Calculated properties

When the band of the Mo-O stretch of O bonded to Hf and Mo (mixed with the wag of NH2 bonded to two Hf; one mode per cell) at the reacting site after the step N-H* + MoO2Cl2 → N-MoO2Cl* + HCl on aminated monoclinic HfO2(001), with 3.8 bridging NH2 and 3.8 bridging OH per nm² (1.1 nm² cell) is calculated with rev-vdW-DF2 (remark: the product may have lower forms), the mean length of the stretching bonds is 1.805 Å.
We ran r²SCAN+rVV10 on the band of the symmetric Ru-Si stretch of SiH bonded to three Ru (one mode per cell) at the reacting site before the step SiH3* → SiH2* + H* (earlier: SiH4 dissociates at its bond to H) on pristine Ru(0001) slab (lateral cell size 1.0 nm²) (remark: other bonds also changed, which the equation doesn't show) and found that its mean length of the stretching bonds is 2.354 Å and its Cartesian force constant between the bond's two atoms (along the bond) is 7.4 eV/Å².
We ran r²SCAN+rVV10 on the band of the Si-O stretch of OH bonded to Si (mixed with the motion of the slab's own bonds; the higher in wavenumber of 2 such; 2 modes per cell) at the reacting site after the step O-H* + HfCl4 → O-HfCl3* + HCl on α-cristobalite SiO2(101) with 4.9 single silanols per nm² (1.6 nm² cell) (remark: the product may have lower forms) and found that its mean length of the stretching bonds is 1.615 Å, its Cartesian force constant between the bond's two atoms (along the bond) is 28.7 eV/Å² and its share of the named motion in the band is 71 %.
When the band of the antisymmetric N-H stretch of weakly hydrogen-bonded NH2 bonded to Hf and Si (one mode per cell) at the reacting site after the step N-Hf(NH2)(NEtMe)2* + NH3 → N-Hf(NH2)2(NEtMe)* + HNEtMe (earlier: Hf(NEtMe)4 binds at N-H and loses NEtMe as HNEtMe, then NH3 replaces the grafted group's NEtMe with NH2, releasing HNEtMe) on (0001) surface of β-Si3N4 bearing 6.0 NH2 and 6.0 NH per square nanometer (lateral cell size 1.5 nm²) is calculated with DFT (PBEsol) (remark: the product may have lower forms), the mean length of the stretching bonds is 1.026 Å.
When the band of the Al-Cl stretch of Cl bonded to Al (one mode per cell) at the reacting site before the step O-AlCl2* + H2O → O-AlCl(OH)* + HCl (earlier: AlCl3 monomer binds at O-H and loses Cl as HCl) on amorphous InGaZnO4 with 6.9 OH/nm² (lateral cell size 1.2 nm²) is calculated with DFT (PBEsol) (remark: one small patch, and a learned potential made the glass), the mean length of the stretching bonds is 2.103 Å.
When the band of the Hf-N stretch of N bonded to two C and Hf (mixed with the rock of CH3 bonded to C; 3 modes per cell) at the reacting site after the step Si-H* + Hf(NEtMe)4 → Si-Hf(NEtMe)3* + HNEtMe on Si(100)-(2×1) with the dangling bond of each dimer atom saturated by H (lateral cell size 1.2 nm²) is calculated with r²SCAN+rVV10 (remark: the product may have lower forms), the mean length of the stretching bonds is 2.007 Å, the Cartesian force constant between the bond's two atoms (along the bond) is 20.0 eV/Å² and the share of the named motion in the band is 32 %.
When the band of the symmetric C-H stretch of CH3 bonded to Si (2 modes per cell) at the reacting site after the step SiMe2(NMe2)2 → SiMe2(NMe2)* + NMe2* on bare α-Al2O3(0001) (1.4 nm² cell) is calculated with r²SCAN+rVV10 (remark: other bonds also changed, which the equation doesn't show; the product may have lower forms), the mean length of the stretching bonds is 1.095 Å and the Cartesian force constant between the bond's two atoms (along the bond) is 29.9 eV/Å².
When the band of the symmetric Mo-F stretch of F bonded to three Mo (one mode per cell) at the reacting site before the step F* + SiF3* → SiF4 (earlier: SiF4 dissociates at its bond to F) on pristine Mo(110) slab (lateral cell size 1.1 nm²) is calculated with rev-vdW-DF2, the mean length of the stretching bonds is 2.195 Å.
We ran rev-vdW-DF2 on the band of the symmetric C-H stretch of CH3 bonded to Si (one mode per cell) at the reacting site after the step SiH3CH3(g) → SiH2CH3* + H* (at the two atoms of one dimer (bare Ge and bare Ge)) on clean Ge(001)-2×1 (2.6 nm² cell) (remark: the product may have lower forms) and found that its mean length of the stretching bonds is 1.103 Å.